{"compound": "bare C54-TiSi2(001)", "system": "Si atom (in C8H21N2Si; bonded to H and 2 N, and to Si of the surface) of reacted SiH2(NHtBu)2 (split into C8H21N2Si (on Si and Ti) and H (on Si)), coverage 0.64 per nm²", "method": "PBEsol ΔSCF on r2SCAN+rVV10 geometries", "remark": "not checked against measurements; the thin slab distorts; the surface is metastable, as it has a lower form; other products may be lower", "core-level Si 2p3/2 binding-energy shift (relative to Si bonded to 2 H and 2 N in gaseous SiH2(NHtBu)2, after adding the adsorbate-free surface's work function) [eV]": -1.21}
{"compound": "pristine (-111) facet of m-ZrO2", "system": "Si atom (in SiH3; bonded to 3 H, and to O of the surface) of reacted SiH4 (split into SiH3 (on O) and H (on Zr)), adsorption density 0.75 nm⁻²", "method": "r2SCAN ΔSCF on r2SCAN+rVV10 geometries", "remark": "not checked against measurements; other products may be lower", "core-level Si 2p3/2 binding-energy shift (relative to Si bonded to 4 H in gaseous SiH4) [eV]": -1.39, "initial-state part of the Si 2p3/2 shift (relative to Si bonded to 4 H in gaseous SiH4) [eV]": 0.14, "final-state (screening) part of the Si 2p3/2 shift (relative to Si bonded to 4 H in gaseous SiH4) [eV]": -1.53}
{"compound": "(101) face of alpha-cristobalite SiO2 carrying 4.9 hydroxyls per square nanometre as single silanols", "system": "Si atom (in a molecule with no bond to the surface; bonded to 2 H and 2 N) of intact adsorbed SiH2(NHtBu)2, adsorption density 0.61 nm⁻²", "method": "PBEsol ΔSCF on r2SCAN+rVV10 geometries", "remark": "not checked against measurements", "core-level Si 2p3/2 binding-energy shift (relative to Si bonded to 2 H and 2 N in gaseous SiH2(NHtBu)2) [eV]": 0.57}
{"compound": "clean (110)-oriented GaAs surface", "system": "Si atom (in Cl3Si; bonded to 3 Cl, and to As of the surface) of reacted SiCl4 (split into Cl3Si (on As) and Cl (on Ga)), adsorption density 0.74 nm⁻²", "method": "PBEsol ΔSCF on r2SCAN+rVV10 geometries", "remark": "not checked against measurements; other products may be lower", "core-level Si 2p3/2 binding-energy shift (relative to Si bonded to 4 Cl in gaseous SiCl4) [eV]": -2.41}
{"compound": "surface-hydroxylated m-HfO2(-111) (2.3 OH_t and 2.3 OH_br per nm²)", "system": "Si atom (in Cl3Si; bonded to 3 Cl, and to 2 O of the surface) of the adsorbed product of the step O-H* + SiCl4 → O-SiCl3* + HCl, adsorption density 0.76 nm⁻²", "method": "HSE06 ΔSCF on r2SCAN+rVV10 geometries", "remark": "not checked against measurements; the product may have lower forms", "core-level Si 2p3/2 binding-energy shift (relative to Si bonded to 4 Cl in gaseous SiCl4) [eV]": -2.49}
{"compound": "clean Cu(111) surface", "system": "Si atom (in SiH3; bonded to 3 H, and to 3 Cu of the surface) of the adsorbed product of the step SiH4 → SiH3* + H*, adsorption density 1.14 nm⁻²", "method": "r2SCAN ΔSCF on r2SCAN+rVV10 geometries", "remark": "not checked against measurements; the product may have lower forms", "core-level Si 2p3/2 binding-energy shift (relative to Si bonded to 4 H in gaseous SiH4, after adding the adsorbate-free surface's work function) [eV]": -2.66, "initial-state part of the Si 2p3/2 shift (relative to Si bonded to 4 H in gaseous SiH4, after adding the adsorbate-free surface's work function) [eV]": 0.85, "final-state (screening) part of the Si 2p3/2 shift (relative to Si bonded to 4 H in gaseous SiH4, after adding the adsorbate-free surface's work function) [eV]": -3.51}
{"compound": "clean (100)-oriented TiN surface", "system": "Si atom (bonded to 2 H, and to Ti of the surface) of intact adsorbed SiH2I2, adsorption density 0.86 nm⁻²", "method": "r2SCAN ΔSCF on r2SCAN+rVV10 geometries", "remark": "not checked against measurements; partly dissociated, with a bond stretched by over 18%", "core-level Si 2p3/2 binding-energy shift (relative to Si bonded to 2 H and 2 I in gaseous SiH2I2, after adding the adsorbate-free surface's work function) [eV]": -5.55, "initial-state part of the Si 2p3/2 shift (relative to Si bonded to 2 H and 2 I in gaseous SiH2I2, after adding the adsorbate-free surface's work function) [eV]": -3.35, "final-state (screening) part of the Si 2p3/2 shift (relative to Si bonded to 2 H and 2 I in gaseous SiH2I2, after adding the adsorbate-free surface's work function) [eV]": -2.20}
{"compound": "InGaZnO4 (amorphous, bare surface)", "system": "Si atom (in SiH3; bonded to 3 H, and to O of the surface; one of 2 alike) of reacted Si2H6 (split into H3OSi (with O from the slab, with no bond to the surface) and SiH3 (on O)), adsorption density 0.86 nm⁻²", "method": "HSE06 ΔSCF on r2SCAN+rVV10 geometries", "remark": "not checked against measurements; one small patch, and a learned potential made the glass; other products may be lower", "core-level Si 2p3/2 binding-energy shift (relative to Si bonded to 3 H and Si in gaseous Si2H6) [eV]": 0.50}
{"compound": "β-Si3N4(0001) with 6.0 NH2 and 6.0 NH per nm²", "system": "Si atom (in Cl3Si; bonded to 3 Cl, and to N of the surface) of the adsorbed product of the step N-H* + SiCl4 → N-SiCl3* + HCl, coverage 0.67 per nm²", "method": "r2SCAN ΔSCF on r2SCAN+rVV10 geometries", "remark": "not checked against measurements; the product may have lower forms", "core-level Si 2p3/2 binding-energy shift (relative to Si bonded to 4 Cl in gaseous SiCl4) [eV]": -2.82, "initial-state part of the Si 2p3/2 shift (relative to Si bonded to 4 Cl in gaseous SiCl4) [eV]": -1.78, "final-state (screening) part of the Si 2p3/2 shift (relative to Si bonded to 4 Cl in gaseous SiCl4) [eV]": -1.04}
{"compound": "clean (110)-oriented RuAl surface", "system": "Si atom (in H4NSi3; bonded to H and N, and to 2 Ru and Al of the surface) of reacted trisilylamine (split into H4NSi3 (on Al and Ru) and 5 × H (on Ru)), adsorption density 1.00 nm⁻²", "method": "r2SCAN ΔSCF on r2SCAN+rVV10 geometries", "remark": "not checked against measurements; other products may be lower", "core-level Si 2p3/2 binding-energy shift (relative to Si bonded to 3 H and N in gaseous SiH3(NSi2H6), after adding the adsorbate-free surface's work function) [eV]": -3.11, "initial-state part of the Si 2p3/2 shift (relative to Si bonded to 3 H and N in gaseous SiH3(NSi2H6), after adding the adsorbate-free surface's work function) [eV]": 0.21, "final-state (screening) part of the Si 2p3/2 shift (relative to Si bonded to 3 H and N in gaseous SiH3(NSi2H6), after adding the adsorbate-free surface's work function) [eV]": -3.32}
{"compound": "bare r-TiO2(110) (rutile phase)", "system": "Si atom (in C3H9Si; bonded to 3 C, and to O of the surface) of the adsorbed product of the step SiMe3(NMe2) → SiMe3* + NMe2*, adsorption density 0.87 nm⁻²", "method": "HSE06 ΔSCF on r2SCAN+rVV10 geometries", "remark": "not checked against measurements; the product may have lower forms", "core-level Si 2p3/2 binding-energy shift (relative to Si bonded to N and 3 C in gaseous SiMe3(NMe2)) [eV]": 0.55}
{"compound": "amorphous Al2O3 with 7.2 OH per nm²", "system": "Si atom (bonded to 3 H and N) of intact adsorbed SiH3(NEt2), coverage 0.90 per nm²", "method": "PBEsol ΔSCF on r2SCAN+rVV10 geometries", "remark": "not checked against measurements; one small patch, and a learned potential made the glass; the surface is metastable, as it has a lower form", "core-level Si 2p3/2 binding-energy shift (relative to Si bonded to 3 H and N in gaseous SiH3(NEt2)) [eV]": 0.13}
{"compound": "bare Si(100) p(2×2) surface with tilted dimers", "system": "Si atom (bonded to 3 C and Cl) of intact adsorbed SiMe3Cl, adsorption density 0.85 nm⁻²", "method": "PBEsol ΔSCF on r2SCAN+rVV10 geometries", "remark": "not checked against measurements; at best metastable, as a reacted form is lower; less sure, as electrons probably drifted into a level that the hole pulls down", "core-level Si 2p3/2 binding-energy shift (relative to Si bonded to 3 C and Cl in gaseous SiMe3Cl) [eV]": -0.07}
{"compound": "bare Ru(0001)", "system": "Si atom (in C2H6Si; bonded to 2 C, and to 3 Ru of the surface) of the adsorbed product of the step SiMe3* → SiMe2* + Me* (earlier: SiMe3(NMe2) dissociates at its bond to NMe2), coverage 0.99 per nm²", "method": "r2SCAN ΔSCF on r2SCAN+rVV10 geometries", "remark": "not checked against measurements; the product may have lower forms", "core-level Si 2p3/2 binding-energy shift (relative to Si bonded to N and 3 C in gaseous SiMe3(NMe2), after adding the adsorbate-free surface's work function) [eV]": -1.71, "initial-state part of the Si 2p3/2 shift (relative to Si bonded to N and 3 C in gaseous SiMe3(NMe2), after adding the adsorbate-free surface's work function) [eV]": 1.55, "final-state (screening) part of the Si 2p3/2 shift (relative to Si bonded to N and 3 C in gaseous SiMe3(NMe2), after adding the adsorbate-free surface's work function) [eV]": -3.26}
{"compound": "clean W(110) surface", "system": "Si atom (in ClSi; bonded to Cl, and to 4 W of the surface) of reacted Si2Cl6 (split into ClSi (on W), Cl2Si (on W) and 3 × Cl (on W)), adsorption density 0.88 nm⁻²", "method": "PBEsol ΔSCF on r2SCAN+rVV10 geometries", "remark": "not checked against measurements; other products may be lower", "core-level Si 2p3/2 binding-energy shift (relative to Si bonded to 3 Cl and Si in gaseous Si2Cl6, after adding the adsorbate-free surface's work function) [eV]": -4.45}
{"compound": "bare CoSi2(111), ending in a Si-Co-Si trilayer", "system": "Si atom (bonded to 2 H and 2 N) of intact adsorbed SiH2(NHtBu)2, coverage 0.91 per nm²", "method": "r2SCAN ΔSCF on r2SCAN+rVV10 geometries", "remark": "not checked against measurements; at best metastable, as a reacted form is lower", "core-level Si 2p3/2 binding-energy shift (relative to Si bonded to 2 H and 2 N in gaseous SiH2(NHtBu)2, after adding the adsorbate-free surface's work function) [eV]": 0.07, "initial-state part of the Si 2p3/2 shift (relative to Si bonded to 2 H and 2 N in gaseous SiH2(NHtBu)2, after adding the adsorbate-free surface's work function) [eV]": 2.07, "final-state (screening) part of the Si 2p3/2 shift (relative to Si bonded to 2 H and 2 N in gaseous SiH2(NHtBu)2, after adding the adsorbate-free surface's work function) [eV]": -2.00}
{"compound": "clean Mo(110) surface", "system": "Si atom (bonded to C and 3 Cl) of intact adsorbed Si(nPr)Cl3, adsorption density 0.89 nm⁻²", "method": "RPBE ΔSCF on r2SCAN+rVV10 geometries", "remark": "not checked against measurements; at best metastable, as a reacted form is lower", "core-level Si 2p3/2 binding-energy shift (relative to Si bonded to C and 3 Cl in gaseous Si(nPr)Cl3, after adding the adsorbate-free surface's work function) [eV]": -1.55}
{"compound": "clean Rh(111) surface", "system": "Si atom (bonded to 2 N and 2 C) of intact adsorbed SiMe2(NMe2)2, adsorption density 1.01 nm⁻²", "method": "PBEsol ΔSCF on r2SCAN+rVV10 geometries", "remark": "not checked against measurements; the hole is probably overscreened in this small cell", "core-level Si 2p3/2 binding-energy shift (relative to Si bonded to 2 N and 2 C in gaseous SiMe2(NMe2)2, after adding the adsorbate-free surface's work function) [eV]": 1.08}
{"compound": "Ir(111) with a quarter monolayer of O adsorbed at fcc hollows in a (2×2) pattern", "system": "Si atom (in H4NSi3; bonded to H and N, and to 2 Ir of the surface) of reacted trisilylamine (split into H4NSi3 (on Ir and O) and 5 × H (on Ir)), adsorption density 0.98 nm⁻²", "method": "PBEsol ΔSCF on r2SCAN+rVV10 geometries", "remark": "not checked against measurements; other products may be lower", "core-level Si 2p3/2 binding-energy shift (relative to Si bonded to 3 H and N in gaseous SiH3(NSi2H6), after adding the adsorbate-free surface's work function) [eV]": -0.83}
{"compound": "clean (110)-oriented NiAl surface", "system": "Si atom (bonded to 2 Cl, and to 2 Ni of the surface) of intact adsorbed SiCl2, adsorption density 1.08 nm⁻²", "method": "RPBE ΔSCF on r2SCAN+rVV10 geometries", "remark": "not checked against measurements", "core-level Si 2p3/2 binding-energy shift (relative to Si bonded to 2 Cl in gaseous SiCl2, after adding the adsorbate-free surface's work function) [eV]": -3.95}
{"compound": "bare Co(0001)", "system": "Si atom (in H5NSi3; bonded to 2 H and N, and to 3 Co of the surface; one of 2 alike) of reacted trisilylamine (split into H8NSi3 (on Co) and H (on Co)), coverage 1.19 per nm²", "method": "r2SCAN ΔSCF on r2SCAN+rVV10 geometries", "remark": "not checked against measurements; other products may be lower", "core-level Si 2p3/2 binding-energy shift (relative to Si bonded to 3 H and N in gaseous SiH3(NSi2H6), after adding the adsorbate-free surface's work function) [eV]": -2.11, "initial-state part of the Si 2p3/2 shift (relative to Si bonded to 3 H and N in gaseous SiH3(NSi2H6), after adding the adsorbate-free surface's work function) [eV]": 1.11, "final-state (screening) part of the Si 2p3/2 shift (relative to Si bonded to 3 H and N in gaseous SiH3(NSi2H6), after adding the adsorbate-free surface's work function) [eV]": -3.22}